{"formula": "zinc-blende ZnS", "sg": "F-43m", "case": "vacancy of Zn, net spin 1 μB at charge +1 and 0 μB at charge 0", "xc": "HSE06 + one-dimensional multiphonon theory", "remark": "from an extrapolated curve; near or past the s-wave limit, so it only shows fast capture; such values missed their lab check badly, and real capture can be far faster", "σp(T = 300 K) for direct multiphonon capture of a hole at a defect of charge 0 [cm²]": 4.4e-14, "σp(T = 150 K) for direct multiphonon capture of a hole at a defect of charge 0 [cm²]": 5.2e-14, "σp(T = 450 K) for direct multiphonon capture of a hole at a defect of charge 0 [cm²]": 3.7e-14, "hole capture coefficient Cp at 300 K by direct multiphonon capture, initial charge state 0 [cm³/s]": 5e-07, "apparent activation energy Eσ for hole capture at charge 0, from the cross-section near 300 K [eV]": -0.01}
{"formula": "rock-salt MgO", "case": "Ga_Mg center, M_tot = 1 μ_B at q = 0, M_tot = 0 μ_B at q = -1", "xc": "r²SCAN + one-dimensional multiphonon theory with HSE06 coupling", "remark": "one charge is never the lowest (negative U); near or past the s-wave limit, so it only shows fast capture; such values missed their lab check badly, and real capture can be far faster", "direct multiphonon electron capture cross-section at 300 K, charge state 0 [cm²]": 1.3e-13}
{"formula": "cubic Y2O3", "case": "Zn_Y center, 6-fold O-coordinated Y site, mean distance 2.28 Å, total magnetic moment 1 μB for q = -2 and 0 μB for q = -3", "xc": "r²SCAN + one-dimensional multiphonon theory with HSE06 coupling", "remark": "it has rearranged away from the named sites; one charge is never the lowest (negative U); such values missed their lab check badly, and real capture can be far faster", "direct multiphonon electron capture cross-section at 300 K, charge state -2 [cm²]": 4.4e-21}
{"formula": "zinc-blende InP", "sg": "F-43m, no. 216", "case": "Rh_In center, M_tot = 2 μ_B at q = 0, M_tot = 3 μ_B at q = -1", "xc": "HSE06 + one-dimensional multiphonon theory", "remark": "the spin is unsure; such values missed their lab check badly, and real capture can be far faster", "direct multiphonon electron capture cross-section at 300 K, charge state 0 [cm²]": 4e-19, "direct multiphonon electron capture cross-section at 150 K, charge state 0 [cm²]": 3.3e-20, "direct multiphonon electron capture cross-section at 450 K, charge state 0 [cm²]": 1.4e-18, "electron capture coefficient Cn at 300 K by direct multiphonon capture, initial charge state 0 [cm³/s]": 1.6e-11, "apparent activation energy for thermally activated electron capture, from σn(T) near 300 K, capture at charge 0 [eV]": 0.09}
{"formula": "ordered Hf0.5Zr0.5O2", "sg": "Pc, no. 7", "case": "Fe_Hf center, M_tot = 5 μ_B at q = -1, M_tot = 4 μ_B at q = -2", "xc": "HISS + one-dimensional multiphonon theory with HSE06 coupling", "remark": "such values missed their lab check badly, and real capture can be far faster", "direct multiphonon electron capture cross-section at 300 K, charge state -1 [cm²]": 4.7e-24}
{"formula": "wurtzite GaN", "sg": "P63mc", "case": "Cd on Ga's site next to a vacancy of Ga, net spin 3 μB at charge -1 and 2 μB at charge -2", "xc": "DD-r²SCAN + one-dimensional multiphonon theory with HSE06 coupling", "remark": "the spin is unsure; the pair isn't bound at some charges; from an extrapolated curve; such values missed their lab check badly, and real capture can be far faster", "direct multiphonon electron capture cross-section at 300 K, charge state -1 [cm²]": 1.6e-24}
{"formula": "α-quartz SiO2", "sg": "P3221", "case": "Al on Si's site next to C on Si's site, net spin 1 μB at charge 0 and 0 μB at charge -1", "xc": "HISS + one-dimensional multiphonon theory with HSE06 coupling", "remark": "the carrier changes its orbital on the way; one vibration describes it poorly; from an extrapolated curve; other routes probably dominate; near or past the s-wave limit, so it only shows fast capture; such values missed their lab check badly, and real capture can be far faster", "σp(T = 300 K) for direct multiphonon capture of a hole at a defect of charge -1 [cm²]": 7.4e-14}
{"formula": "c-BN", "case": "vanadium atom occupying a B lattice site, M_tot = 2 μ_B at q = 0, M_tot = 3 μ_B at q = -1", "xc": "DD-r²SCAN + one-dimensional multiphonon theory with HSE06 coupling", "remark": "from an extrapolated curve; such values missed their lab check badly, and real capture can be far faster", "direct multiphonon electron capture cross-section at 300 K, charge state 0 [cm²]": 2.8e-14}